* MgCu2VTe4 [I-42m]: r2SCAN average volume per atom 28 A^3/atom
* Ir$_2$PdSi$_2$ [P-3m1]: WC density of states N(E) averaged over approximately E$_F$ ± 0.2 eV 0.549 states/eV per atom
* Ni$_2$B [I4/mcm], external pressure of 6 GPa: r2SCAN density of states N(E) averaged over approximately E$_F$ ± 0.2 eV 0.568 states/eV per atom
* ordered Sn$_{0.5}$Ge$_{3.5}$C [I-4m2]: PBEsol lowest optical-branch frequency at the BZ center (negative for an imaginary mode) 30.63 cm-1